| formula | system | theory | remark | result |
|---|---|---|---|---|
| the reaction Si3H8* → SiH3SiH2SiH2* + H* on Ru/Si-terminated CsCl-type RuSi(110) precovered with 14.4 Si per nm² | 0.97 nm² cell | harmonic transition-state theory on r2SCAN+rVV10//rev-vdW-DF2 | the same calculation in rev-vdW-DF2 missed its lab check on clean surfaces' barriers | log10 of the forward rate constant in s⁻¹ at 200 °C 4.7; log10 of the forward rate constant in s⁻¹ at 300 °C 5.9; log10 of the forward rate constant in s⁻¹ at 400 °C 6.9; log10 of the reaction probability per gas-surface collision at 300 °C -6.5 |
| surface reaction Al(CH$_{3}$)$_{2}$_ads → Al(CH$_{3}$)_ads + CH$_{3}$_ads over Rh(100) | - | harmonic transition-state theory on r2SCAN+rVV10//rev-vdW-DF2 | the same calculation in rev-vdW-DF2 missed its lab check on barriers; the saddle is mainly another motion than the bond's breaking | log10 of the forward rate constant in s⁻¹ at 200 °C 11.1; log10 of the forward rate constant in s⁻¹ at 300 °C 11.3; log10 of the forward rate constant in s⁻¹ at 400 °C 11.3; log10 of the reverse rate constant in s⁻¹ at 300 °C, per site at unit coverages 4.9 |
| SiI$_{2}$N(C(CH$_{3}$)(NCH$_{3}$))(CH$_{3}$)* → Me-amd* + SiI$_{2}$* on the Co/Si-terminated CoSi$_{2}$(110) surface | Me-amd: N,N'-dimethylacetamidinate | harmonic transition-state theory on r2SCAN+rVV10//rev-vdW-DF2 | the same calculation in rev-vdW-DF2 missed its lab check on barriers | log10 of the forward rate constant in s⁻¹ at 200 °C 7.7; log10 of the forward rate constant in s⁻¹ at 300 °C 8.6; log10 of the forward rate constant in s⁻¹ at 400 °C 9.2 |
| reaction Al(MeCp)(CH3)2* → Al(MeCp)(CH3)* + CH3* on Al-terminated D023-ZrAl3(110) | - | harmonic transition-state theory on RPBE//rev-vdW-DF2 | no saddle was found on the path | log10 of the forward rate constant in s⁻¹ at 200 °C 13.0; log10 of the forward rate constant in s⁻¹ at 300 °C 13.1; log10 of the forward rate constant in s⁻¹ at 400 °C 13.1; log10 of the reverse rate constant in s⁻¹ at 300 °C, per site at unit coverages 8.5; log10 of the reaction probability per gas-surface collision at 300 °C -5.5 |
| the reaction Ru(C6H6)(tmm)* → Ru(cyclo[CCHCHCHCHCH])(tmm)* + H* on Ru(0001) precovered with 7.5 NH per nm² | 1.59 nm² cell, tmm: trimethylenemethane | harmonic transition-state theory on r2SCAN+rVV10//rev-vdW-DF2 | the same calculation in rev-vdW-DF2 missed its lab check on clean surfaces' barriers; the layer has a lower arrangement that the search missed; the barrier may be too high, as the path starts above the reactants' lowest state; may be too fast, as any rise to the separated fragments isn't counted | log10 of the forward rate constant in s⁻¹ at 200 °C 6.7; log10 of the forward rate constant in s⁻¹ at 300 °C 7.8; log10 of the forward rate constant in s⁻¹ at 400 °C 8.6 |
| formation of Mo(C$_{6}$H$_{6}$)(CO)$_{2}$* and CO* from Mo(C$_{6}$H$_{6}$)(CO)$_{3}$* on molybdenum (110) precovered with C$_{6}$H$_{6}$ at an areal density of 1.7 × 10¹⁴ cm⁻² | in-plane cell area 1.75 nm² | harmonic transition-state theory on r2SCAN+rVV10//rev-vdW-DF2 | the same calculation in rev-vdW-DF2 missed its lab check on clean surfaces' barriers; the barrier may be too high, as the path starts above the reactants' lowest state; may be too fast, as any rise to the separated fragments isn't counted | log10 of the forward rate constant in s⁻¹ at 200 °C 5.3; log10 of the forward rate constant in s⁻¹ at 300 °C 6.6; log10 of the forward rate constant in s⁻¹ at 400 °C 7.6; log10(reaction probability per collision from the gas) at 300 °C, site blocking by the layer ignored 0.0 |
| CH$_{3}$CH$_{2}$I* decomposition to CH$_{2}$CH$_{2}$I* and H* on the (111) face of iridium carrying 3.1 acetylacetonate groups per square nanometer | 1.61 nm² cell, acac: acetylacetonate | harmonic transition-state theory on optB88-vdW//rev-vdW-DF2 | the same calculation in rev-vdW-DF2 missed its lab check on clean surfaces' barriers; the layer has a lower arrangement that the search missed; the barrier may be too high, as the path starts above the reactants' lowest state; the layer rearranges into a higher form than its reference, and a lower one may exist; the search may have missed a lower arrangement of the layer | log10 of the forward rate constant in s⁻¹ at 200 °C -2.3; log10 of the forward rate constant in s⁻¹ at 300 °C 0.2; log10 of the forward rate constant in s⁻¹ at 400 °C 2.0; log10(reaction probability per collision from the gas) at 300 °C, site blocking by the layer ignored -12.1 |
| surface dissociation step Al(CH$_{3}$)$_{2}$ClF* + * → Al(CH$_{3}$)$_{2}$Cl* + F* on Al/Ru-terminated RuAl(110) | - | harmonic transition-state theory on RPBE//rev-vdW-DF2 | an adsorbate has partly split; only an estimate, as no saddle converged | log10 of the forward rate constant in s⁻¹ at 200 °C 7.1; log10 of the forward rate constant in s⁻¹ at 300 °C 8.3; log10 of the forward rate constant in s⁻¹ at 400 °C 9.1 |